Simulation summary

DFT (r2SCAN) gives a Zn atom (bonded to 4 O; to 5 O without the defect; 2.03 Å from the defect) at an O vacancy (charge +2; the missing O was bonded to 1 In, 1 Ga and 2 Zn; nearest metals Zn at 2.0 Å, Ga at 2.1 Å, In at 2.3 Å, Zn at 2.8 Å and Zn at 3.0 Å) in a-In–Ga–Zn–O with cation ratio In:Ga:Zn = 5:1:6 (remark: such values missed their lab check; a learned potential made the glass) a nuclear quadrupole coupling constant C_Q of ⁶⁷Zn of 17.9 MHz and a quadrupolar asymmetry parameter ηQ of 0.82.
HSE06 on r2SCAN geometries predicts that a Zn atom (bonded to 5 O; 3.39 Å from the defect) at an O vacancy (charge +2; the missing O was bonded to 2 In, 1 Ga and 1 Zn; nearest metals Ga at 2.2 Å, Zn at 2.4 Å, In at 2.4 Å, In at 3.0 Å and Zn at 3.4 Å) in non-crystalline InGaZnO4 (remark: such values missed their lab check; a learned potential made the glass) has a nuclear quadrupole coupling constant C_Q of ⁶⁷Zn of 15.4 MHz.